formula  space group  case  functional  remark  result  lab value
fluorite-type SiO2  Fm-3m  -  rSCAN  -  ΔE (vs. Ima2 phase) 1323 meV atom⁻¹  -
CdCl2-type cobalt dichloride  R-3m  +1.6% [11-20] uniaxial strain  rVV10  -  unit-cell edge length c 16.99 Å; density 3.433 g/cm3; nearest-neighbor distance averaged over all atoms 2.443 Å; shortest Cl–neighbor distance in the first coordination shell 2.443 Å; maximum first-shell Cl–neighbour separation r_max 2.467 Å; mean ε_trans -0.501 %  unstrained CoCl2 (CdCl2 type, R-3m): c = 17.43 Å; unstrained CoCl2 (hexagonal, R-3m): density = 3.36 g/cm³ (298 K)
Cd2SSe  P4/mmm  -  DFT (LDA)  doubtful: it includes the strain energy of another functional's geometry  enthalpy of formation -0.49 eV per atom  -
SrHfP2  R-3m  -  revPBE  -  density of states within about 0.2 eV of the Fermi energy 0.132 states/eV per atom  -